HSE predicts that AgSn4Se5 (I4/m) (remark: doubtful: it includes the strain energy of another functional's geometry) has a formation enthalpy of -0.4 eV atom⁻¹.